Simulation summary

At the r2SCAN+rVV10 level, PuK<sub>2</sub>S<sub>3</sub> (space group C2/m) shows an electron band mass of 12.00 m0.
At the r2SCAN level, LaZrAu2Ga2 (space group P-6m2) shows a Zr spin moment magnitude (with SOC) of 0.18 Bohr magnetons and a total spin moment M<sub>spin</sub> with spin–orbit coupling (SOC) of 0.59 μB per formula unit.
According to r2SCAN+U, NiZn<sub>2</sub>TeO<sub>6</sub> (space group C2/c) has an average spin moment per Ni atom including induced moments of 2 Bohr magnetons.
According to r2SCAN, RbTh<sub>2</sub>P<sub>3</sub>O<sub>12</sub> (space group C2/c) has an elastic tensor component C<sub>44</sub> of 47.3 GPa, an elastic tensor component C<sub>55</sub> of 51.4 GPa, an elastic tensor component C<sub>66</sub> of 32.3 GPa, an elastic tensor component C<sub>15</sub> of 2.7 GPa, an elastic tensor component C<sub>25</sub> of 7.3 GPa and an elastic tensor component C<sub>35</sub> of 0.2 GPa.